GaN(0001) (0.75 ML NH2 and 0.25 ML NH3 filling the Ga top sites) + 1.9 HCl adsorbed per nm², 1.05 nm² cell; r2SCAN+rVV10 (remark: a rebuilt layer, which a real surface needn't reach; the polar slab has an unscreened field); mean Bader charge of added H bonded to 1 N: 0.36 e; d(H-N), mean for added H bonded to 1 N: 1.018 angstrom